Computed values

Calculations on the homogeneous gas reaction CuI + SiF2 → Cu(SiF2I) (bond insertion) with ωB97X-D3(BJ) (remark: a species has a lower, rearranged form) yield a reaction entropy at 298 K and 1 bar of -147.1 J/(mol K) and a zero-point contribution to the reaction enthalpy of 6.5 kJ/mol.